Formula & System & Functional & Remark & Nuclear quadrupole interaction constant C_Q(¹¹⁵In) [MHz] & Quadrupolar asymmetry \\
\hline
amorphous InGaZnO4 of low density (4.75 g/cm³) & In atom (neighbours O at 2.00, 2.06, 2.09 and 2.13 Å; nearest metal In at 3.26 Å; 2.4 Å from the defect) at an O vacancy (charge +2; the missing O was bonded to 3 In and 1 Ga; nearest metals In at 2.4 Å, In at 2.6 Å, Ga at 2.7 Å, In at 3.0 Å and Zn at 3.6 Å) & HSE06 on r2SCAN geometries & such values missed their lab check, which had only other elements; a learned potential made the glass; the structure isn't a minimum in HSE06; includes a lasting rearrangement of the glass & -294 & 0.55 \\